{"formula": "cubic OsSeS", "sg": "P2₁3", "xc": "HSE06", "theoretical E_g^dir [eV]": 0.87, "theoretical energy gap including spin-orbit interaction [eV]": 0.46}
{"formula": "MnFe2Si3", "sg": "Cmmm", "case": "(010) surface", "xc": "r²SCAN", "surface energy σ [J/m²]": 1.65}
{"formula": "AgSbO3", "sg": "Pnn2", "xc": "r²SCAN", "density ρ [g cm⁻³]": 6.70, "energy above the convex hull of competing phases [meV atom⁻¹]": 44, "cohesive energy [eV/atom]": 3.86}
{"formula": "Ti2InC", "sg": "R-3m", "xc": "r²SCAN", "density ρ [g cm⁻³]": 6.14, "energy above the convex hull of competing phases [meV atom⁻¹]": 28, "cohesive energy [eV/atom]": 5.60, "DOS at E_F [per eV per atom]": 0.32, "measured": "Ti2InC (P63/mmc): density 6.2 g/cm³ (theoretical density from lattice parameters)"}
{"formula": "tetragonal Au₃Ni", "sg": "P4/mmm", "xc": "r²SCAN", "average volume per atom [Å3/atom]": 15.7}
{"formula": "Ti3VC3N", "sg": "I4132", "xc": "r²SCAN", "net spin moment [μB per atom]": 0.00}
{"formula": "rhombohedral Ir₂Co₁₁", "sg": "R3̄m", "xc": "r²SCAN", "E_form [eV/atom]": 0.06}
{"formula": "monoclinic Sb₂Se₃", "sg": "P2₁/c", "xc": "HSE06+D3", "E_form [eV/atom]": -0.25, "measured": "Sb2Se3 (Pnma): formation enthalpy -30.5 kcal/mol (298 K, high-temperature calorimetry)"}
{"formula": "monoclinic W₂HfO₈", "sg": "C2/c", "xc": "r²SCAN", "elastic shear modulus [GPa]": 42, "Young modulus [GPa]": 105}
{"formula": "rhombohedral Ti₁₅NiLu₁₆O₅₆", "sg": "R3̄m", "xc": "r²SCAN", "E_form [eV/atom]": -3.51}
{"formula": "SrAcMgAsO6", "sg": "P4/nmm", "xc": "r²SCAN", "average volume per atom [Å3/atom]": 11.9}
{"formula": "monoclinic VIrO₄", "sg": "P2₁", "xc": "r2SCAN+U", "max. atomic moment [μ_B]": 0.72, "saturation magnetization [T]": 0.00, "magnitude of the spin polarization at the Fermi level [%]": 59}
{"formula": "tetragonal Ga₂SiTe", "sg": "I4̄2d", "xc": "HSE06+D3", "E_form [eV/atom]": -0.16}
{"formula": "Ca2Pd2Ge", "sg": "Cmce", "xc": "r2SCAN+rVV10", "density ρ [g cm⁻³]": 5.77, "energy above the convex hull of competing phases [meV atom⁻¹]": 20, "cohesive energy [eV/atom]": 4.26, "DOS at E_F [per eV per atom]": 0.31}
{"formula": "(101̄2) trigonal Rh₁₂InSb₁₀Se₁₃ surface", "sg": "P3", "xc": "r2SCAN+rVV10", "surface energy σ [J/m²]": 1.36}
{"formula": "PtGeSe4", "sg": "P2/m", "xc": "r2SCAN+D4", "net spin moment [μB per atom]": 0.00}
{"formula": "orthorhombic AgLi₅O₄", "sg": "Fddd", "xc": "r²SCAN", "bulk modulus [GPa]": 83}
{"formula": "Mg2Nb2CSe2Cl2", "sg": "P-3m1", "xc": "optB86b-vdW", "average volume per atom [Å3/atom]": 18.1}
{"formula": "RuOs3", "sg": "P-6m2", "xc": "r²SCAN", "theoretical bandgap [eV]": 0.00}
{"formula": "trigonal Hf₅Li₂B₈", "sg": "P3̄m1", "xc": "PBEsol", "theoretical bandgap [eV]": 0.00}
{"formula": "trigonal Pt₈Rh₃Ge", "sg": "P3̄m1", "xc": "r²SCAN", "bulk modulus [GPa]": 256}
{"formula": "triclinic SnAl₃CdAs₅", "sg": "P1", "xc": "r2SCAN+rVV10", "density ρ [g cm⁻³]": 4.64, "energy above the convex hull of competing phases [meV atom⁻¹]": 10, "cohesive energy [eV/atom]": 3.56}
{"formula": "monoclinic B₂ONH", "sg": "C2/m", "xc": "r2SCAN+rVV10", "average volume per atom [Å3/atom]": 9.9}
{"formula": "triclinic Zr₃InBa₁₆O₂₄", "sg": "P1", "xc": "r2SCAN0", "average volume per atom [Å3/atom]": 18.2}
{"formula": "KAu5", "sg": "P6/mmm", "xc": "r²SCAN", "E_form [eV/atom]": -0.25}
{"formula": "monoclinic SrSiN₂", "sg": "P2₁/c", "xc": "PBEsol, at the ground state's structure", "estimated E_C − E_5d(Ce³⁺) [eV]": 0.82}
{"formula": "KZnP", "sg": "P63/mmc", "xc": "HSE06", "theoretical E_g^dir [eV]": 1.76}
{"formula": "AlRuO4", "sg": "Cmmm", "xc": "r²SCAN", "average volume per atom [Å3/atom]": 9.8}
{"formula": "orthorhombic BaGe", "sg": "P2₁2₁2₁", "xc": "HSE06", "theoretical E_g^dir [eV]": 0.36, "theoretical energy gap including spin-orbit interaction [eV]": 0.36}
{"formula": "(0001) trigonal Zn₂Hf₂N surface", "sg": "P3̄m1", "xc": "r²SCAN", "electron work function [eV]": 4.26}
{"formula": "monoclinic KGe₅P₇", "sg": "P2/m", "xc": "r2SCAN+rVV10", "mean surface energy of the equilibrium morphology [J/m²]": 0.28, "percentage of total facet area from the dominant form in the equilibrium morphology [%]": 38, "Wulff shape flatness": 1.27, "elongation of the equilibrium crystal shape": 3.79, "sphericity of the Wulff shape": 0.71, "formation energy E_f of 5 nm NPs [eV/atom]": -0.042}
{"formula": "cubic InNi₆CaN₂", "sg": "Fm3̄m", "xc": "r²SCAN", "elastic shear modulus [GPa]": 54, "Young modulus [GPa]": 148}